{"compound": "Cr adatom on a free-standing 1H-MoS2 monolayer with a single top-side S vacancy, biaxially stretched by 6%", "method": "r2SCAN+rVV10", "remark": "not checked against measurements; from below, a trap on the path costs more to leave", "ΔE‡ for downward passage through the sheet, relative to the landing site on the upper face [eV]": 0.91, "E_b(bottom→top) through the sheet, referenced to the landing site [eV]": 0.45}